With MVS, we obtain for a neutral Ag-on-Au antisite defect (Ag(Au)) (site 3 of 3) in AgAu₄La₂Ge₃ (P4̄m2, #115) (supercell size: 30 atoms) an average DOS within approximately ±0.4 eV of the Fermi level of 0.392 states/eV per atom.